{"compound": "fcc Pd(100)/tetragonal AgIn5Se8(001) interface", "method": "r2SCAN+rVV10", "remark": "this method failed a lab check: work of separation", "work of separation [J/m²]": 1.66}